the indium aluminum bismuth phosphide In8Al23BiP32 (space group P-42m) (carriers: holes) was studied in hybrid DFT (HSE06), where its m_h* in the lightest direction (HSE06) equals 0.85 m_e, its HSE06-calculated hole mass m_h along the highest-mass direction equals 1.84 m_e, its assured hole density-of-states effective mass (HSE06) equals 1.25 m_e, its N_v*K* for holes (HSE06) equals 1.4, its assured hole complexity factor calculated with the HSE06 hybrid functional equals 1.1 and its min[E_VB1(k) − E_VB2(k)] for the top two valence bands near the VBM (HSE06) equals 1.19 eV.

Cu2CdGeTe2S2 (space group Fmm2) (carriers: holes) was studied in hybrid DFT (HSE06), where its m_h* in the lightest direction (HSE06) equals 0.21 m_e, its HSE06-calculated hole mass m_h along the highest-mass direction equals 1.99 m_e, its assured hole density-of-states effective mass (HSE06) equals 0.51 m_e, its N_v*K* for holes (HSE06) equals 1.2, its assured hole complexity factor calculated with the HSE06 hybrid functional equals 1.2 and its min[E_VB1(k) − E_VB2(k)] for the top two valence bands near the VBM (HSE06) equals 0.22 eV.